## HfSiC2 in R3m, +1.2% biaxial strain in the (0001) plane
DFT-r2SCAN results
remark: doubtful
hole mass (harmonic mean over directions): 1.086 m_e

## 3C-CSi in F-43m, uniaxial strain ε = +1% along [001]
mBJ results
hole mass (harmonic mean over directions): 0.506 m_e
experiment: unstrained CSi (3C, F-43m): hole mass 0.45 m_e

## Al2InP3 in I-4m2, in the InAl2As3 lattice
DFT-PBEsol results
hole mass (harmonic mean over directions): 0.236 m_e

## Li4I3Cl in Pm-3m
rev-vdW-DF2 results
remark: doubtful
hole mass (harmonic mean over directions): 0.884 m_e

## cristobalite-type BPO4 in I-4, +1% biaxial strain in the (100) plane
GLLB-SC results
remark: doubtful
hole mass (harmonic mean over directions): 4.787 m_e

## zinc-blende AlAs in F-43m, at 1 GPa
rVV10 results
hole mass (harmonic mean over directions): 0.216 m_e

## ZnO in F-43m, +2% biaxial strain in the (001) plane, other dimensions held
WC results
hole mass (harmonic mean over directions): 0.296 m_e
energy relative to the unstrained cell: 8.490 meV/atom
mean in-plane stress, positive in tension: 5.618 GPa
experiment: unstrained ZnO (wurtzite, P63mc): hole mass 0.59 m_e

## CdS in P6_3mc, in the CdSe lattice
DFT (LDA) results
hole mass (harmonic mean over directions): 0.258 m_e
experiment: unstrained CdS (P63mc): hole mass 0.81 m_e (300 K)